Calculated properties

- Rh<sub>2</sub>V<sub>3</sub>(101) surface in I4/mmm: r²SCAN electron work function 3.98 eV
- Na4CdO3 in Imm2: derived from G0W0@HSE06 ΔE<sub>g</sub> (G₀W₀ − HSE06) 1.27 eV